Crystal & Space group & Functional & DD-r²SCANH E$_{g}$(min. direct) − E$_{g}$(fundamental) [eV] \\
\hline
monoclinic Li$_{8}$Ba$_{3}$Ca$_{3}$Si$_{4}$N$_{12}$ & C2/m & DD-r2SCANH with spin-orbit coupling & 0.20 \\